Computed values

compound & symmetry & method & result \\
\hline
cubic Ba$_2$IrPtZn$_6$ & #225 & r2SCAN & E$_f$ -0.47 eV atom⁻¹ \\
tetragonal Hf$_2$Ni$_2$Ga & #127 & r2SCAN & imaginary part of the interband dielectric function at 3 eV 16; imaginary part of the interband dielectric function at 5 eV 10 \\
tetragonal NiIrSn$_4$ & #123 & r2SCAN & bulk resistivity times mean free path along the axis where the product is largest 21.9 ×10⁻¹⁶ Ω m² \\
tetragonal ZrNbTc$_2$ & #123 & r2SCAN & bulk resistivity times mean free path along the axis where the product is largest 8.86 ×10⁻¹⁶ Ω m² \\